DFT results

HISS gives substitutional Y on the Hf site (YHf) in ferroelectric orthorhombic hafnium oxide (total magnetic moment 2 μB for q = +1 and 1 μB for q = 0) (remark: the same atoms are lower as another defect; the host itself traps this carrier about as well; this method missed its lab check) a charge-state transition level (1+/0) referenced to the VBM of 0.92 eV and a charge-state transition level (1+/0) under the CBM of 6.05 eV.